| Crystal | Method | Remark | Thermochemical threshold at 0 K [eV] |
|---|---|---|---|
| ion-pair production in the gas phase (e + WOBr4 → WOBr3⁺ + Br⁻ + e) | PBE0-D3(BJ)//ωB97X-D3(BJ) | not checked against measurements | 6.65 |